Calculated properties

DFT (PBE) run on SnGeO₄ (Pnc2, no. 30) finished: lattice parameter a = 5.061 Å, unit cell dimension b = 4.616 Å, length of lattice vector c = 5.630 Å
DFT (r2SCAN) run on Ti₂CGe MAX phase (P6₃/mmc, no. 194) finished: lattice parameter a = 3.087 Å, length of lattice vector c = 12.91 Å; vs expt.: a = 3.07, c = 12.93 Å (MAX phase)
DFT (PBE) run on Fe₄PtNi₃ (Cmmm, no. 65), Ir atom occupying a Pt lattice site, 1 of 4 replaced finished: lattice parameter a = 5.136 Å, unit cell dimension b = 7.278 Å, length of lattice vector c = 5.143 Å, avg. dopant–NN distance (12 neighbors) = 2.572 Å, relative change in volume per atom = -0.388 %
DFT (PBE) run on ZrN (P6₃/mmc, no. 194) finished: lattice parameter a = 3.192 Å, length of lattice vector c = 5.502 Å
PBE+D3(BJ) run on 4H-SnS2 (P63mc) finished: lattice parameter a = 3.667 Å, length of lattice vector c = 11.61 Å, mass per unit volume = 4.492 g cm⁻³, mean nearest-neighbour (NN) spacing = 2.582 Å, mean layer spacing = 5.804 Å; vs expt.: a = 3.65, c = 11.8 Å (berndtite-4H); SnS2 (P-3m1): density 4.5 g/cm³ (288 to 298 K)
DFT (PBE) run on γ-CuI (F4̄3m, no. 216) finished: lattice parameter a = 6.109 Å; vs expt.: a = 6.059 Å (marshite)
DFT (PBEsol) run on SrGaAl (P6̄m2, no. 187) finished: lattice parameter a = 4.392 Å, length of lattice vector c = 4.715 Å, mass per unit volume = 3.887 g cm⁻³, mean nearest-neighbour (NN) spacing = 2.844 Å, shortest interatomic contact = 2.535 Å
DFT (PBEsol) run on alpha-CaH₂, La atom occupying a Ca lattice site, 1 of 8 replaced finished: lattice parameter a = 5.798 Å, unit cell dimension b = 3.608 Å, length of lattice vector c = 6.735 Å, avg. dopant–NN distance (9 neighbors) = 2.416 Å, relative change in volume per atom = 2.840 %